Simulation summary

Crystal, Space group, Theory, Calculated energy gap [eV]
Zr4CBi4, I4/mmm, HSEsol, 0.00